Crystal, Space group, Case, experiment, Method, Remark, Result
SnIn2Rh2, #164, "(0001) biaxial strain, ε = -1.5%", -, HSE, -, lowest zone-center optical phonon frequency (negative if imaginary) 121.8 cm-1
PdFr2H6, #225, -, -, optB86b-vdW, -, volume 20.4 Å^3/atom
ZnSr2Te2F2, #115, "(100) biaxial strain, ε = +2.4%", -, TM, -, volume 24.3 Å^3/atom
Y3LaSb2Se2, #6, -, -, PET-OMat-S (machine-learned potential), -, volume 28.1 Å^3/atom
gamma-InSe, R3m, +4.5% shear strain between [1-100] and [0001], "unstrained InSe (γ, R3m): band gap = 1.25 eV (single crystal, 298 K, PL peak energy, exfoliated multilayer flake about 20 nm thick, photoluminescence)", AK13, -, calculated band gap 1.62 eV
SnAgKF6, #149, -, -, GGA-PBEsol, -, "lowest zone-center optical phonon frequency (negative if imaginary) 28.56 cm-1; relative permittivity εr (electronic contribution, averaged over directions) 2.123; polarization-averaged long-wavelength refractive index 1.457"
YRhTe, F-43m, -, -, SCAN+rVV10, -, enthalpy of formation -1.27 eV/atom
In2TiLa5N2, #139, -, -, HSE, -, C44 55.76 GPa; polycrystalline Poisson's ratio ν (Hill average) 0.239; longitudinal wave speed cL in a polycrystal 4.553 km/s; shear sound speed (polycrystalline) 2.666 km/s; θD from the mean sound velocity 301.9 K
SnZnCs2, #63, -, -, HSE, -, calculated band gap 0.99 eV
Cu2Ag2CaSrSi4, #21, -, -, DFT-LDA, -, calculated band gap 0.00 eV
In6P3Sb2As, #12, -, -, GGA-PBEsol, -, D(E) averaged from about 0.4 eV below to about 0.4 eV above EF 0.445 states/eV per atom; highest Gamma-point phonon wavenumber of the calculated cell 244.9 cm-1; mixing enthalpy with respect to C2/m In2PSb and C2/m In2PAs 7.649 meV/atom
AuCuV6, #200, -, -, r2SCAN+rVV10, -, volume 13.4 Å^3/atom
PdLaCa, #107, -, -, MACE-MPA-0 (machine-learned potential), -, lowest zone-center optical phonon frequency (negative if imaginary) 62.74 cm-1
Ru2Ta3Nb, #38, -, -, r²SCAN, -, average distance between Ru and its 8 nearest neighbours 2.761 Å
La2Ge2Se, #166, under 4 GPa, -, PET-OMAD-S (machine-learned potential), -, lowest zone-center optical phonon frequency (negative if imaginary) 94.78 cm-1
Li2Ga2SeTe3, C2, -, -, GGA-PBEsol, -, enthalpy of formation -0.65 eV/atom
BaSbBiO6, #149, -, -, GGA-PBEsol, -, enthalpy of formation -1.69 eV/atom
Au4Ti, #87, -, -, PET-OMat-S (machine-learned potential), without LO-TO splitting, highest optical phonon frequency at Γ 188 cm-1
PtRuP, #216, -, -, SevenNet-l3i5 (machine-learned potential), -, lowest zone-center optical phonon frequency (negative if imaginary) 150.7 cm-1
Si2MoVN4, P3m1, -, -, GGA-PBEsol, without LO-TO splitting, highest optical phonon frequency at Γ 891 cm-1
PdPtNi2, #123, -, -, SevenNet-0 (machine-learned potential), -, compression modulus 206 GPa
V2CaO4, #227, -, -, GGA-PBEsol, without LO-TO splitting, highest optical phonon frequency at Γ 628 cm-1
GaAcBaO4, #107, -, -, MACE-MPA-0 (machine-learned potential), -, Voigt–Reuss–Hill shear modulus 55.99 GPa; VRH Young's modulus 145.1 GPa; C11 179.8 GPa; C12 73.22 GPa; C13 94.47 GPa; C33 186.6 GPa
TiSn2S2Se4, #164, "(0001) biaxial strain, ε = +1.5%", -, r2SCAN+D3(BJ), -, lattice parameter along the a axis 3.757 Å; c 17.97 Å; calculated density 5.030 g/cm^3; average nearest-neighbor distance ⟨dNN⟩ 2.629 Å; shortest Se nearest-neighbour distance 2.692 Å; d_max from Se to its first coordination shell 2.693 Å
NiPd3Zn4As4, P-43m, -, -, LAK, -, D(E) averaged from about 0.4 eV below to about 0.4 eV above EF 0.311 states/eV per atom
Hf2CN4, #164, uniaxially strained by -1% along [0001], -, vdW-DF-cx, -, calculated band gap 2.47 eV
SrBaLi2As2, #164, -, -, GGA-PBEsol, without LO-TO splitting, highest optical phonon frequency at Γ 368 cm-1
HSbS2, #12, "(010) biaxial strain, ε = +2.4%", -, BEEF-vdW, -, calculated minimum vertical band gap 1.595 eV
AlScLa2O6, #187, -, -, GGA-PBEsol, -, volume 17.4 Å^3/atom
AuCsTe3, #15, -, -, GGA-PBEsol, doubtful, static dielectric constant ε0 24.7
Ca2CuO2I, R-3m, -, -, LDA+U, -, mh* (harmonic average over directions) 0.492 m_e
Al5ZrTi2, #139, -, -, PET-OMAD-S (machine-learned potential), -, Voigt–Reuss–Hill shear modulus 73.77 GPa; VRH Young's modulus 178.8 GPa; C11 174.8 GPa; C12 61.40 GPa; C13 70.74 GPa; C33 177.2 GPa